According to a mean-field microkinetic model on optB88-vdW//rev-vdW-DF2 (worse than guessing on published processes), thermal ALD TiSi2 from Ti(C6H6)2 + SiH4 + H2 (in that order) on Si/Ti-terminated C54-TiSi2(131), a < b < c convention (doses: 10 Pa for 2 s then 100 Pa for 10 s then 100 Pa for 10 s, with 5 s purges) (remark: this model missed its lab check; the model has no sink for the precursor's carbon, so any that stays limits growth; saturation is unsure, as dense layers rebuild the surface; self-limited growth, with solid SiC favoured) has a net number of Si atoms deposited per unit area per cycle at 300 °C of 0.55 atoms/nm² and a net number of Ti atoms deposited per unit area per cycle at 300 °C of 0.27 atoms/nm².